First-principles data

At the transition-state theory on ωB97M-V//r2SCAN+rVV10 level, the reaction O-H* + Ru(EtCp)(NC4H4) → O-Ru(EtCp)* + pyrrole (Ru(EtCp)(NC4H4) = (ethylcyclopentadienyl)(pyrrolyl)ruthenium) at a full inhibitor layer of bis(dimethylamino)dimethylsilane (bound by SiMe2(NMe2)2 + H* → SiC4H12N* + C2H7N; 2.1 per nm²), less one molecule per cell, on amorphous SiO2 film surface with an areal OH density of 4.1/nm² (1.45 nm² surface unit cell, gas-phase pressure of 10 Pa) (remark: not checked against measurements; no saddle was found; one patch of a glass that a learned potential made; the products lie above the transition state; the reference layer relaxed to a lower form; the slab has a lower form; with estimated vibrations) shows a log10 of the net rate per site in s⁻¹, ignoring competing reactions (150 °C) of -10.5, a log10 of the net rate per site in s⁻¹, ignoring competing reactions (250 °C) of -7.8 and a log10 of the net rate per site in s⁻¹, ignoring competing reactions (350 °C) of -6.0.

According to transition-state theory on ωB97M-V//r2SCAN+rVV10, the reaction [C2H2N3]* + Mo(CO)6 → [C2H2N3]Mo(CO)5* + CO at a full inhibitor layer of 1,2,4-triazole (bound by triazole + OH* → C2H2N3* + H2O; 2.7 per nm²) on amorphous Al2O3 film surface with an areal OH density of 7.2/nm² (1.11 nm² surface unit cell, gas-phase pressure of 10 Pa) (remark: not checked against measurements; an unconfirmed saddle; one patch of a glass that a learned potential made; the slab has a lower form; with estimated vibrations) has a log10 of the net rate per site in s⁻¹, ignoring competing reactions (150 °C) of -10.9, a log10 of the net rate per site in s⁻¹, ignoring competing reactions (250 °C) of -8.8 and a log10 of the net rate per site in s⁻¹, ignoring competing reactions (350 °C) of -7.3.

According to transition-state theory on rev-vdW-DF2//r2SCAN+rVV10, the reaction [C2H3O2]* + Hf(NEtMe)4 → NEtMe* + [C2H3O2]Hf(NEtMe)3* (Hf(NEtMe)4 = tetrakis(ethylmethylamido)hafnium) at a full inhibitor layer of acetic acid (bound by AcOH → C2H3O2* + ½ H2; 7.4 per nm²) on bare tungsten(110) (1.48 nm² surface unit cell, gas-phase pressure of 10 Pa) (remark: not checked against measurements; a surface atom is drawn up, over an unknown barrier; from a constrained structure, not a true saddle; the final products' energy is unknown; with estimated vibrations) has a log10 of the net rate per site in s⁻¹, ignoring competing reactions (150 °C) of -98.4, a log10 of the net rate per site in s⁻¹, ignoring competing reactions (250 °C) of -81.0 and a log10 of the net rate per site in s⁻¹, ignoring competing reactions (350 °C) of -69.1.

According to transition-state theory on ωB97M-V//r2SCAN+rVV10, the reaction HexSH → C6H13S* + H* (by S-H scission; HexSH = hexanethiol) on amorphous HfO2 with 6.7 OH per nm² (1.19 nm² cell, gas at 10 Pa) (remark: r2SCAN+rVV10 missed its lab check on sticking probabilities; one patch of a glass that a learned potential made; other bonds change too; the product can fall back, so it assumes a further step that takes 1 s; with estimated vibrations) has a log10 of the net rate per site in s⁻¹, ignoring competing reactions (150 °C) of -5.1, a log10 of the net rate per site in s⁻¹, ignoring competing reactions (250 °C) of -6.2, a log10 of the net rate per site in s⁻¹, ignoring competing reactions (350 °C) of -7.5 and a log10 of the net rate per site in s⁻¹, ignoring competing reactions (450 °C) of -8.5.